DFT results

compound & system & theory & remark & charge state of lowest formation energy over the whole Si band gap [e] \\
\hline
O vacancy close to the Si(001)/Si$_{4}$O$_{5}$N$_{2}$ interface & site in the amorphous Si$_{4}$O$_{5}$N$_{2}$ film, 0.3 Å off interface 1, CN = 2 (Si) & TASK & one site in one model; shallow levels aren't counted & 0.00 \\